Computed values

* amorphous WO$_{3}$ with an OH density of 4.1 nm⁻², as a model of native W oxide, MoCl5 adsorbed on a full inhibitor layer of butanethiol (bound by BuSH + OH* → C4H9S* + H2O; 4.1 per nm²), simulation cell cross-section 1.46 nm²: r2SCAN+rVV10 (remark: one patch of a glass that a learned potential made) minimum interatomic distance between Cl of the adsorbed molecule and S of the inhibitor layer 3.43 Å, precursor Mo height relative to the top of the undisturbed layer (highest heavy atom) -0.1 Å, adsorbate net charge from Bader analysis -0.03 e